Calculated properties

TiCpCl adsorbed on Al-terminated Al3Ti(110) was studied in RPBE//rev-vdW-DF2 (remark: the same calculation in rev-vdW-DF2 missed its lab check), where its formation energy (reference phases: Ti(s), CH4(g), HCl(g), H2(g)) equals 3.97 eV.
Within HISS, O interstitial in amorphous In-Ga-Zn-O (In:Ga:Zn = 4:2:3) (where, in charge state 0, a peroxide bond joins an O with 2.11 and 2.29 Å bonds to In and an O with 2.17 and 2.21 Å bonds to In, EF at the conduction band bottom, referenced to half the energy of O2) (remark: a learned potential made the glass; not checked against measurements, and a related check on crystals missed; one site in one model) is found to have a formation energy of the defect in the 0 charge state of 0.98 eV and a formation energy of the defect in the -2 charge state of -0.98 eV.
Ru(CH2CHCHCH2)_ads on ruthenium (10-15) was studied in RPBE//rev-vdW-DF2 (remark: the same calculation in rev-vdW-DF2 missed its lab check), where its formation energy E_f with respect to solid ruthenium and gaseous CH4 and H2 equals 3.61 eV.
Al(CH3)3I_ads on copper (111) was studied in r2SCAN+rVV10//rev-vdW-DF2 (remark: the same calculation in rev-vdW-DF2 missed its lab check; an adsorbate has partly split), where its formation energy (reference phases: Al(s), CH4(g), HI(g), H2(g)) equals -0.52 eV.